First-principles data

MoSeS/PtSSe van der Waals heterostructure by r2SCAN+rVV10 => binding energy 16.1 meV/Å², spacing 3.43 Å, interface dipole 0.0605 eV
PaN(110) [Fm-3m]/CdZnTe<sub>2</sub>(112) [P-4m2] [zincblende (110)] interface by r2SCAN+rVV10 with HSE06 band edges (remark: this method failed a lab check: a barrier's change between two metals on one substrate) => electron barrier 0.676 eV, hole barrier 0.853 eV
PbTe(110) [Fm-3m]/CuInS<sub>2</sub>(110) [I-42d] stack by r2SCAN+rVV10 => work of separation 0.563 J/m², shortest distance across 2.85 Å, interface dipole -0.928 eV
CsLaCdSe3 in Cmcm by r2SCAN meta-GGA => work of adhesion to Ag(001) by r2SCAN 0.05 J/m², energy of the interface with Ag(001) by r2SCAN 1.18 J/m², wetting ratio with Ag(001) by r2SCAN 0.03
YB<sub>2</sub>(10-11) [P6/mmm]/SiO<sub>2</sub>(001) [I-42d] interface by r2SCAN+rVV10 with HSE06 band edges (remark: this method failed a lab check: a barrier's change between two metals on one substrate) => electron barrier 3.01 eV, hole barrier 4.82 eV
P63/mmc InGaO3(0001) on I4/mmm Rb2HgO2(001), fit 2 by r2SCAN+rVV10 with HSE06 band edges => valence offset (film less substrate) -2.89 eV, conduction offset (film less substrate) -2.99 eV
R3c LiTaO3(11-20) on F-43m AlSb(110) by r2SCAN+rVV10 with HSE06 band edges => valence offset (film less substrate) -4.54 eV, conduction offset (film less substrate) -0.852 eV
Al<sub>2</sub>O<sub>3</sub>(100) [C2/m]/Si<sub>3</sub>Ge(210) [P-4m2] [diamond structure (310)] stack by r2SCAN+rVV10 with HSE06 band edges => valence offset (film less substrate) -3.96 eV, conduction offset (film less substrate) 1.86 eV